Q: What does RPBE give for regular Ga-O bond near the a-HfO2/a-InGa3Zn2O8 interface (1.6 Å into the amorphous InGa3Zn2O8 from interface 2, total charge 0, reaction: among the atoms of Ga-O + H2, a step that breaks Ga-O, In-O, In-O, Hf-O, Hf-H and H-H and forms In-H, O-Hf and O-H) (remark: one path at one site in one model; the reactants have a lower arrangement; not checked against measurements)?
A: The energy of the reaction-path starting point relative to the neutral site and H2 at infinite separation is 1.38 eV.

Task: estimate the HISS result for regular Al-O bond near the a-Al2O3/a-In3GaZn2O8 interface (0.0 Å into the amorphous Al2O3 from interface 1, total charge 0, reaction: among the atoms of Al-O + H2, a step that breaks In-O, In-O, Zn-O, O-Al, O-Al, Al-O and H-H and forms Ga-H, Ga-O, In-H, Zn-O, Zn-O, O-Al, O-H and Al-O) (remark: one path at one site in one model; may include a change elsewhere in the stack; not checked against measurements).
Answer: energy of the reaction-path starting point relative to the neutral site and H2 at infinite separation 0.72 eV and ΔE_FS vs. neutral site + H2(g) 1.26 eV

Task: estimate the HISS result for near-interfacial oxygen vacancy in the GeO2/Ge(001) system (5.1 Å into the amorphous GeO2 from interface 2, total charge 0, reaction: Ge-Ge + H2 → Ge-H + H-Ge) (remark: one path at one site in one model; may include a change elsewhere in the stack; not checked against measurements).
Answer: energy of the reaction-path starting point relative to the neutral site and H2 at infinite separation 0.04 eV, TS energy referenced to the separated reactants, neutral site and gas-phase H2 1.68 eV and ΔE_FS vs. neutral site + H2(g) -1.24 eV

Q: What does HSE give for an O vacancy in the interfacial region of orthorhombic Hf0.5Zr0.5O2(100) on amorphous Al2O3 (0.0 Å into the amorphous Al2O3 from interface 1, total charge 0, reaction: among the atoms of the O vacancy + H2, a step that breaks Al-H and Al-H and forms Zr-H and Hf-H) (remark: one path at one site in one model; not checked against measurements)?
A: The energy of the reaction-path starting point relative to the neutral site and H2 at infinite separation is -1.20 eV.

Q: What does r2SCAN+rVV10 give for regular Hf-O bond near the a-HfO2/a-InGaZn4O7 interface (0.9 Å into the amorphous HfO2 from interface 1, total charge 0, reaction: Hf-O + H2 → Hf-H + H-O) (remark: one path at one site in one model; an end point may not be fully relaxed; the path dips below its start; not checked against measurements)?
A: The energy of the reaction-path starting point relative to the neutral site and H2 at infinite separation is 1.46 eV.

Task: estimate the r2SCAN+rVV10 result for a-Al2O3/a-InGaZnO4 interface with a nearby oxygen vacancy (5.1 Å into the amorphous Al2O3 from interface 2, total charge 0, reaction: the O vacancy + H2 → 2 H on its cations) (remark: one path at one site in one model; not checked against measurements).
Answer: energy of the reaction-path starting point relative to the neutral site and H2 at infinite separation 0.68 eV, TS energy referenced to the separated reactants, neutral site and gas-phase H2 1.26 eV and ΔE_FS vs. neutral site + H2(g) -0.38 eV

Task: estimate the r2SCAN+rVV10 result for a regular Si-Si bond near the interface of SiO2 on Si(001) (0.2 Å into the amorphous SiO2 from interface 2, total charge 0, reaction: Si-Si + H2 → Si-H + H-Si) (remark: one path at one site in one model; not checked against measurements).
Answer: energy of the reaction-path starting point relative to the neutral site and H2 at infinite separation 0.25 eV and ΔE_FS vs. neutral site + H2(g) 0.51 eV